DFT results

crystal	symmetry	case	theory	remark	volume per atom [Å³/atom]
PtNi	R-3m	-	LDA	-	13
GaGeInTe3	P3m1	-	vdW-DF3-opt1	-	27
Bi2GeRb4Sb2Sn3	Cm	-	PET-OMat-S+D3(BJ) (machine-learned potential)	-	38
AgPd	P4/nmm	4 + 4 superlattice	CHGNet 0.3.0 (machine-learned potential)	-	17
ordered PbS0.5Se0.5	I-42d	-	PBEsol	-	37
copper scandium aluminum chloride (Cu2ScAlCl8)	C2	-	PBEsol	doubtful: it relaxed to a cell whose proportions differ from the given one's by over 8%	25
lanthanum titanium indium nitride (La5TiIn2N2)	I4/mmm	-	HISS	-	25
MgZnTe2	P-4m2	-1.5% biaxial strain in the (001) plane	PET-OMAD-S+D3(BJ) (machine-learned potential)	-	29